DFT results

Crystal & Symmetry & System & Theory & Remark & Result \\
\hline
reaction MoCl$_{5}$(g) + 5/2 CH$_{3}$CH$_{2}$OH(g) → Mo(s) + 5/2 CH$_{3}$CHO(g) + 5 HCl(g) & - & - & r2SCAN+rVV10//rev-vdW-DF2 & this method missed its lab check, putting depositions too far uphill & electronic energy of reaction 3.34 eV; Gibbs free energy of reaction at 200 °C and 1 bar partial pressure of each gas 0.06 eV; Gibbs free energy of reaction at 300 °C and 1 bar partial pressure of each gas -0.48 eV; Gibbs free energy of reaction at 400 °C and 1 bar partial pressure of each gas -1.03 eV \\
Ca single atom on pristine 1T-phase HfSe$_{2}$ monolayer, free-standing & - & - & RPBE on r2SCAN+rVV10 geometries & not checked against measurements; may not be converged & activation energy for penetration of the sheet from the site where it lands 3.93 eV \\
CuAu-ordered Ga$_{0.5}$Al$_{0.5}$As & #115 & interstitial Ag atom (Ag$_{\mathrm{i}}$), alloy with ordered site occupancies & HSE & a lower state may be missing; this method missed its lab check & most positive thermodynamically stable charge state 1 e \\
O-vacancy complex with 2 N in place of 2 neighboring O, near the interface between amorphous Al$_{2}$O$_{3}$ and the amorphous InGaZnO$_{4}$ beneath it & - & d$_{int}$ = 1.2 Å (in a-Al$_{2}$O$_{3}$, from interface #1) & TASK & one site in one model; one charge is only metastable; the glass itself may hold the carrier; includes a wider rearrangement of the stack; an unsure charge correction; the same calculation in HSE06 missed its lab check & (+2/+1) charge transition level above the VBM of amorphous InGaZnO$_{4}$ 0.07 eV \\
gaseous PhOMe & - & name: anisole & ωB97M-V//ωB97X-D3(BJ) & not checked against measurements; the ion is at best metastable & adiabatic electron affinity (optimised anion fragmented but still loosely held together) -0.43 eV; VDE of the anion (dissociated into weakly bound fragments) 2.42 eV \\
elementary step Al(N(CH$_{3}$)$_{2}$)Br$_{2}$* → N(CH$_{3}$)$_{2}$* + AlBr$_{2}$* on Al$_{3}$Ti(110) with Al termination & - & - & harmonic transition-state theory on RPBE//rev-vdW-DF2 & - & log10(k$_{f}$/s⁻¹) at 200 °C 5.1; log10(k$_{f}$/s⁻¹) at 300 °C 6.6; log10(k$_{f}$/s⁻¹) at 400 °C 7.7; common logarithm of the rate constant of the back reaction in s⁻¹ per site, at 300 °C and unit coverages 7.1; log10 of the reaction probability per gas-surface collision at 300 °C -0.8 \\
a-InGaZnO (In:Ga:Zn = 1:3:2) & - & O atom (bonded to 2 Ga and 1 Zn; 3.69 Å from the defect) at an O vacancy holding two H (charge 0; as two H on metals; the missing O was bonded to 1 Ga and 3 Zn; nearest metals Ga at 1.8 Å, Zn at 2.0 Å, Zn at 2.2 Å, Zn at 2.2 Å and Ga at 3.0 Å) & HSE06 on r2SCAN geometries & such values missed their lab check; a learned potential made the glass & C_Q(¹⁷O) 4.88 MHz \\
the reaction CCN* → CN* + C* on Si-terminated C54-TiSi2(111) & - & - & rev-vdW-DF2 & not checked against measurements; the surface itself rearranges & reaction energy at infinite separation of the adsorbed species 0.46 eV \\
amorphous-phase InGaZnO$_{4}$ & - & Ga atom (bonded to 4 O; 2.89 Å from the defect) at an O vacancy holding two H (charge +2; as one H on metal and a hydroxyl; the missing O was bonded to 2 In, 1 Ga and 1 Zn; nearest metals In at 2.0 Å, Zn at 2.1 Å, Ga at 2.3 Å, In at 2.8 Å and Zn at 3.2 Å) & LAK on r2SCAN geometries & such values missed their lab check; a learned potential made the glass & C_Q(⁷¹Ga) -13.9 MHz \\
pristine RuAl (110) facet & - & Ru atom (bonded to 6 C, and to 2 Al and 2 Ru of the surface) of intact adsorbed (2,4-dimethylpentadienyl)(ethylcyclopentadienyl)ruthenium, surface coverage 1.00 nm⁻² & PBEsol ΔSCF on r2SCAN+rVV10 geometries & its lab check passed, but had no case like this; partly dissociated, with a bond stretched by over 18%; its calibration, in a metal, may not carry over; less sure for a transition metal in a compound & Ru 3d5/2 core-electron binding energy (CEBE) from E$_{F}$ on a scale anchored to one measured line 279.53 eV \\
gas-phase DEA pathway of FeH$_{2}$(CO) with FeH$_{2}$⁻ as the ionic fragment and CO as the neutral fragment & - & - & r2SCAN-D4//ωB97X-D3(BJ) & not checked against measurements; a ground state's spin is unsure & thermodynamic threshold energy at 0 K -0.34 eV \\
a-HfO$_{2}$ (6.7 OH/nm²) with 3.3 HF/nm² adsorbed & - & periodic surface cell, 1.20 nm² in area & r2SCAN+rVV10 & a rebuilt layer, which a real surface needn't reach; from a provisional projection; one patch of a glass that a learned potential made & average ICOHP of the H-O bonds for added H coordinated to 1 O -9.24 eV; mean ICOBI per H–O bond, added H with 1 O neighbours 0.75 \\
reaction Ta(CH3NCH2)(N(CH3)2)* → Ta(N(CH3)2)* + CH3NCH2* on Si-terminated TaSi2(10-12) & - & - & RPBE//rev-vdW-DF2 & the saddle has no imaginary mode on a rigid slab; the barrier may be too low, as DFT didn't follow the whole path & intrinsic activation energy of the surface step, from the adsorbed reactant 1.05 eV \\
polar orthorhombic (Pca21) ZrO2 & - & (101) film at -1% biaxial strain, single domain, axis 1 the long one and 3 along the polarization as counted from fluorite & r2SCAN+rVV10 & not checked against measurements & piezoelectric modulus d$_{33}$,f of a laterally clamped film along the surface normal -4.97 pm/V \\
(110)Si/SiO$_{2}$ structure & - & Si atom (bonded to 1 O at 1.68 Å and 3 Si at 2.30 to 2.33 Å; 3.9 Å from the defect's centre; 1.1 Å into the Si from the interface) at a Si vacancy (charge -1; spin moment 1 μB; 1.0 Å into the Si from the interface) in a stack & PBEsol ΔSCF on HSE06 geometries & atoms' shifts narrowly missed their lab check; one small model of the interface; the frozen core made Si's shifts 12% too large in test molecules & initial-state Si 2p CLS vs. the mean line of the defect-free Si interior -0.21 eV; core-hole relaxation contribution to the Si 2p photoelectron binding-energy shift, with zero at the mean line inside the defect-free silicon 0.37 eV \\
cubic In$_{2}$O$_{3}$ & - & C on the O site complexed with Al on the In site (C$_{\mathrm{O}}$–Al$_{\mathrm{In}}$), most favourable atomic arrangement for each defect charge & HSE & not checked against measurements & lower bound over defect orientations of the formation energy change per unit tensile biaxial strain in the (001) plane, charge +4, Fermi level at VBM -235 meV/%; (dE_f/dε_∥)_max over orientations, (001) biaxial strain, tension positive, q = +4, E$_{F}$ = E$_{VBM}$ -44 meV/%; minimum ∂E$_{form}$/∂ε over orientations, uniaxial tension along [110] with lateral relaxation, charge state +4, Fermi level at E$_{v}$ -112 meV/%; strain coefficient of the formation energy (tension positive) for uniaxial loading along [110] with free lateral relaxation, most positive over orientations, charge +4, Fermi level at E$_{V}$ 29 meV/% \\